Computed values

| Formula | Symmetry | Case | Theory | Remark | Result |
|---|---|---|---|---|---|
| Br/Ge(100)-(2×1) with Br-Ge-Ge-Br dimers | - | etch step (*Ge)2(*GeBr)GeBr + HF(g) → (*Ge)2GeBrF + *GeHBr (HF breaking the Ge-Ge dimer bond), supercell cross-section 1.28 nm² | HSE06-D3(BJ)//r2SCAN+rVV10 with a ωB97M-V cluster correction | not checked against measurements | reactant adsorption energy (negative if bound) -0.21 eV; ΔE (separated reactants → product) 0.48 eV |
| monoclinic hafnium(IV) oxide | - | titanium-magnesium pair (Ti_Hf–Mg_Hf), total spin moment of 0 μB in the -2 charge state and 1 μB in the -3 charge state | HISS | the pair isn't bound at some charges; this method missed its lab check | E(3-/2-) - E_VBM 4.57 eV; E_CBM - E(3-/2-) 2.00 eV |
| the gas-phase dissociative electron attachment e⁻ + WCl5(OtBu) → WCl4(OtBu) + Cl⁻ | - | - | r2SCAN-D4//ωB97X-D3(BJ) | not checked against measurements | minimum energy thermochemically required for the reaction at 0 K -0.92 eV |
| a shorted capacitor of polar (Pca21) Hf0.5Zr0.5O2 (111) between Rh(111) electrodes | - | 10 cation planes thick, ordered alloy, fcc Rh strained to fit the film, abrupt single-domain model, polarization counted from cubic fluorite, at the interface that the polarization points toward | r2SCAN+rVV10 | not checked against measurements | interface distance d from the film's terminal cations to the electrode's first atomic layer 2.74 Å; electrode rumpling (first atomic layer) 0.19 Å; Q_Bader/A of the electrode's nearer half -1.13 e/nm²; average net charge on the film's outermost oxygen atoms from Bader analysis -1.25 e; maximum protrusion of film oxygen beyond the film's outermost cations 0.78 Å |
| amorphous ternary oxide containing indium and zinc in a mole ratio of 1 to 2 | - | O atom (bonded to 1 In and 3 Zn; 3.23 Å from the defect) at interstitial H (charge +1; as a hydroxyl; nearest metals Zn at 2.5 Å, Zn at 2.6 Å, Zn at 2.6 Å, Zn at 2.7 Å and Zn at 2.9 Å) | r2SCAN meta-GGA | such values missed their lab check; a learned potential made the glass | ¹⁷O quadrupolar coupling constant C_Q -2.37 MHz; quadrupole asymmetry parameter η 0.77 |
| alpha-quartz GeO2 | P3121 | F on O's site next to Y on Ge's site, charge -1, spin 1/2, about C1 symmetry, nucleus: O with 2 Ge at 1.73 to 1.78 Å, 1.78 Å from the atom with the most spin | HSE06 hybrid DFT | this charge is never the stable one | isotropic hyperfine parameter a for ¹⁷O -60.1 MHz; anisotropic ¹⁷O hyperfine coupling constant b (A∥ = a + 2b) -8.26 MHz; ¹⁷O NQCC -7.59 MHz; η 0.49; net spin within the atom's Voronoi cell 0.052 electrons; integrated s spin density inside the atomic PAW sphere 0.007 electrons |
| pristine Cu(111) after an uptake of 9.1 Cl atoms nm⁻² | - | recoil ejection of Cu from the surface, outward kick perpendicular to the surface on the Cu atom (9 Cu-Cu plus 3 Cu-Cl surface bonds, 1.60 Å below the top atom), 0.66 nm² supercell at 0 K | r2SCAN molecular dynamics | this method missed its lab check on differences between elements' cohesive energies; it probably has to squeeze past another atom | recoil ejection threshold 7.10 eV; recoil threshold energy normalised by the frozen-atom removal energy 1.55 |
| h-BN | P63/mmc | B on N's site next to interstitial H, at the measured lattice, charge 0, spin 1/2, about Cs symmetry, nucleus: N with 3 B at 1.43 to 1.46 Å, 2.55 Å from the atom with the most spin, mean of 2 alike | HSE06 hybrid DFT | - | ¹⁴N isotropic hyperfine coupling constant 3.70 MHz; ¹⁴N dipolar HFCC A_dip (A∥ = A_iso + 2A_dip) 1.38 MHz; ¹⁴N nuclear quadrupole coupling constant -0.50 MHz; η 0.67; net spin within the atom's Voronoi cell 0.022 electrons; integrated s spin density inside the atomic PAW sphere 0.002 electrons |
| rhombohedral perovskite lanthanum aluminium oxide | - | nitrogen-nitrogen pair (N_O–N_O), charge +3, C1 symmetry, atom: the other of the defect's two N, with 1 N, 1 Al and 2 La as neighbours | r2SCAN meta-GGA | - | largest wavenumber from the one-atom partial Hessian (rest of the lattice frozen) 1301 cm-1; ν̃_E (intermediate-stiffness axis, all other atoms fixed) 532 cm-1; lowest principal Einstein frequency of the atom with the rest of the lattice held fixed 345 cm-1 |
| bare hexagonal La2O3(0001) | - | etch step *La + *OH + HBr(g) → *La-Br + H2O(g) (HBr turning OH into H2O; once the site has reacted with 1 HBr), 1.20 nm² cell | r2SCAN+rVV10 | not checked against measurements | energy of the separated products relative to the separated reactants -0.62 eV |
| Mo3Si (trimolybdenum silicide) | No. 223 | B bound to the Mo vacancy, boron with 2 Si and 6 Mo in its coordination shell | r2SCAN meta-GGA | - | q_Bader(B) -0.80 e; QTAIM atomic basin volume of B 10.6 Å^3 |
| atomic Br on Al3Ta(110), Al termination, precovered by 7.2 Br per nm² | - | cell cross-section 1.4 nm^2 | rev-vdW-DF2 | the surface itself rearranges; the layer rearranges into a lower form than its reference; the layer has a lower arrangement that the search missed; may include a further rebuilding of the surface | shortest adsorbate-to-substrate Br–Al bond distance 2.42 Å |
| β-ZrF4(100) | - | ligand transfer F* + Al(CH3)3 → CH3* + AlF(CH3)2, which hands CH3 to a top Zr atom (originally bonded to 6 F), 1.54 nm² cell | r2SCAN+rVV10 | this method missed its lab check on barriers; a higher saddle may lie on the way; a lower path may exist; a more strongly bound state lies off this path | effective barrier including desorption, defined as the largest rise from any state to a later state 1.96 eV |
| pristine bixbyite-type In2O3(111) | - | Si atom (in F3Si; bonded to 3 F, and to O of the surface) of reacted SiF4 (split into F3Si (on O) and F (on In)), coverage 0.56 × 10¹⁴ cm⁻² | r2SCAN ΔSCF on r2SCAN+rVV10 geometries | not checked against measurements; other products may be lower | ΔE_B(Si 2p3/2) relative to Si bound to 4 F in SiF4(g) -2.89 eV; initial-state contribution to the Si 2p3/2 core-level shift relative to Si bonded to 4 F in gas-phase SiF4 -1.14 eV; final-state effect on the Si 2p3/2 core-electron binding energy shift from Si bonded to 4 F in gaseous SiF4 -1.75 eV |
| Ru(0001), with a quarter layer of O in hcp hollows (2×2) | - | surface O atom (bonded to 3 Ru, and to Al of the adsorbate; 0.1 Å above the adsorbate-free surface's top heavy atom) beside intact adsorbed AlMeCl2, coverage 0.99 per nm² | RPBE ΔSCF on r2SCAN+rVV10 geometries | its lab check passed, but had no case like this | E_B(O 1s) (E_F = 0, calibrated to one experimental line) 530.82 eV |
| rock-salt lead monoselenide | No. 225 | hydrogen in an interstitial position (H_i), Δμ_i = 0 for all elements, relative to the elemental phases | HSE06 hybrid DFT | not checked against measurements | midgap formation energy 0.99 eV; most stable charge state with the Fermi level at midgap 1 e; formation energy in the +1 charge state with the Fermi level at the valence band maximum 0.64 eV; formation energy in the -1 charge state with the Fermi level at the valence band maximum 1.97 eV |
| bilayer of GaSe-type Ga2SSe (S-Ga-Ga-Se from the bottom) in AbbA CaaC stacking | - | registry given bottom first, anions in caps | rev-vdW-DF2 | not checked against measurements | valence band edge E_v relative to the vacuum above the top surface -5.630 eV; conduction-band minimum (CBM) measured from the upper-surface vacuum level -4.053 eV |
| sulfur diffusion along the coincidence-site-lattice interface between iridium (111) and titanium-terminated TiN(111) | - | lattices matched 16:13 by surface cells, in-plane rotation 13.9°, TiN lattice strained to fit by 0.8% and 0.8% | RPBE | the same calculation in r2SCAN missed its lab check; an idealized interface | segregation energy referenced to the solute's lowest-energy site in bulk Ir (negative values favor segregation) -1.14 eV |
| amorphous Ga-Zn oxide (Ga:Zn = 1:1) | - | O atom (bonded to 1 Ga and 3 Zn; 2.52 Å from the defect) at an O vacancy holding one H (charge -1; as H on metal; the missing O was bonded to 1 Ga and 3 Zn; nearest metals Zn at 1.7 Å, Ga at 1.7 Å, Zn at 1.8 Å, Zn at 2.1 Å and Zn at 3.7 Å) | HSE06 on r2SCAN geometries | such values missed their lab check; a learned potential made the glass; it may ionize in a larger cell; metals trap two of the electrons; the sign means little, as η is near 1 | ¹⁷O quadrupolar coupling constant C_Q 2.04 MHz |
| GaAs (gallium monoarsenide) | - | gold substitutional on gallium (Au_Ga), charge +1, spin 3/2, about C3v symmetry, nucleus: As with 4 Ga at 2.45 to 2.46 Å, 6.21 Å from the atom with the most spin, mean of 3 alike | DD-PBE0 on HSE06 geometries | the ground state is unsure | net spin within the atom's Voronoi cell 0.036 electrons |
| 4H-carborundum | - | boron-boron pair (B_Si–B_Si), 4H polytype, charge -1, C1 symmetry, atom: the defect's B with the longer distance to its nearest C, with 4 C as neighbours | r2SCAN meta-GGA | - | largest wavenumber from the one-atom partial Hessian (rest of the lattice frozen) 688 cm-1; ν̃_E (intermediate-stiffness axis, all other atoms fixed) 620 cm-1; lowest principal Einstein frequency of the atom with the rest of the lattice held fixed 538 cm-1 |
| Ir(cod)Cp adsorbed on Ir(111) precovered with 5.6 NH per nm² | - | 1.61 nm² cell, cod: 1,5-cyclooctadiene | RPBE//rev-vdW-DF2 | the same calculation in rev-vdW-DF2 missed its lab check on clean surfaces; the layer has a lower arrangement that the search missed; the search may have missed a lower arrangement of the layer; it binds differently on the clean surface | adsorption energy difference from the bare surface (positive if weaker) -0.24 eV |
| CH4 on α-Al2O3(0001) after chlorination, with terminal Cl at 5.1/nm² and bridging OH at 5.1/nm² | - | undissociated, 0.73 molecules/nm² | r2SCAN+rVV10 | not checked against measurements | E_ad (negative values indicate attraction to the surface) -0.08 eV |
| bare Ni(111) | - | surface Ni atom (bonded to 9 Ni, and to C of the adsorbate; 0.1 Å above the adsorbate-free surface's top heavy atom; one of 6 alike) beside reacted Mo(CO)6 (split into C5MoO5 (on Ni) and CO (on Ni)), coverage 1.20 per nm² | r2SCAN+rVV10 | other products may be lower | d_min(Ni–Ni) 2.44 Å; longest Ni-Ni bond distance 2.54 Å; bond length between surface Ni and adsorbate C 1.92 Å |
| reaction RhCp(CO)2* + O* → RhCp(CO)* + CO2* on Rh(100) | - | - | rev-vdW-DF2 | this method missed its lab check; an adsorbate's ring lies on the surface, and has nearly left its metal; only an estimate, as no saddle converged | transition-state energy relative to the separately adsorbed reactants 1.23 eV |
| isolated Cu adatom at the A-type step (square microfacet) of Hf(0001) | - | - | transition-state theory on r2SCAN+rVV10 with PBEsol's prefactor | this method missed its lab check on barriers; the slab's magnetism may be an artefact | downhill hop rate across the step edge, per path, 25 °C 1.5 s⁻¹; downhill hop rate across the step edge, per path, 100 °C 430 s⁻¹; downhill hop rate across the step edge, per path, 250 °C 260000 s⁻¹; downhill hop rate across the step edge, per path, 400 °C 9.3e+06 s⁻¹ |
| BaTiO3–BaSnO3 perovskite superlattice with (111) orientation | - | 3/1 stacking of cation planes, stress-free, space group C2, pseudocubic axes a ≤ b ≤ c, single domain, 0 K, fixed strain | r2SCAN+rVV10 with PBEsol's Born charges and ε∞ | this method missed its lab check; functionals disagree on whether it's polar; the cell is polar, so this may be a frozen ferroelectric's response | out-of-plane ε_r between E = ±1 MV/cm 75.6; out-of-plane ΔP at E = 1 MV/cm 6.60 μC/cm2; stored energy density ∫E dP from 0 to 1 MV/cm normal to the layers 2.93 J/cm³ |
| oxygen vacancy in amorphous In–Sn–Zn–O (In:Sn:Zn = 4:1:1) | - | site-averaged, E_F at the CBM, relative to ½O2 | DD-PBE0 | a learned potential made the glass; not checked against measurements | E^f (q = +2) 2.43 eV |
| a-In–Ga–Zn–O with cation ratio In:Ga:Zn = 1:3:6 | - | Zn atom (bonded to 5 O; 3.63 Å from the defect) at an O vacancy holding one H (charge -1; as H on metal; the missing O was bonded to 1 Ga and 3 Zn; nearest metals Zn at 1.9 Å, Zn at 2.0 Å, Ga at 2.1 Å, Zn at 2.7 Å and Ga at 2.8 Å) | LAK on r2SCAN geometries | such values missed their lab check; a learned potential made the glass; metals trap two of the electrons, and in HSE06 such forms are almost never as stable as charge +1 | ⁶⁷Zn C_Q 18.6 MHz |
| hydroxylated bixbyite Y2O3(111) surface with 3.1 bridging OH groups per nm² | - | surface Y atom (bonded to 5 O, and to Cl of the adsorbate; 1.5 Å below the adsorbate-free surface's top heavy atom; one of 3 alike) beside reacted SiMe3Cl (split into C3H9Si (on O) and Cl (on Y)), coverage 0.52 × 10¹⁴ cm⁻² | HSE06 ΔSCF on r2SCAN+rVV10 geometries | its lab check passed, but had no case like this; other products may be lower; less sure for a transition metal in a compound | Y 3d5/2 core-level shift with respect to the substrate line 0.49 eV |
| reaction Ti(N(CH3)2)2Cl2* → Ti(CH3NCH2)(N(CH3)2)Cl2* + H* on Al-terminated Al3Ti(110) precovered with 17.1 Al per nm² | - | cell cross-section 1.4 nm^2 | harmonic transition-state theory on optB88-vdW//rev-vdW-DF2 | the same calculation in rev-vdW-DF2 missed its lab check on clean surfaces' barriers; may be too fast, as any rise to the separated fragments isn't counted | log10 k_f(200 °C) in s⁻¹ 0.8; log10 k_f(300 °C) in s⁻¹ 2.9; log10 k_f(400 °C) in s⁻¹ 4.3; log10 of the reactive sticking probability at 300 °C -7.5 |
| the reaction WOCl4* → WCl4* + O* on Si-terminated tetragonal WSi2(112) precovered with 18.5 W per nm² | - | 1.24 nm² cell | rev-vdW-DF2 | this method missed its lab check on clean surfaces' barriers; the barrier may be far too high, as the path may not begin at the reactant's lowest pose; the saddle has no imaginary mode on a rigid slab; the layer is metastable; further bonds break past the saddle | transition-state energy relative to the gas-phase reactant -6.54 eV |